Within DFT (r2SCAN), Cu₂MoTaTi₂ (space group P2₁/m, no. 11) (2 + 2 superlattice) is found to have a mean distance from Mo to its 14 nearest neighbours of 2.919 Å and a mean distance from Ta to its 14 nearest neighbours of 2.940 Å.